First-principles data

Task: estimate the DFT (PBEsol) result for the (110) surface of ZrAu2Ga (Fm-3m) (4.6 Å film).
Answer: N(E) within ~0.2 eV of EF 0.788 states/eV per atom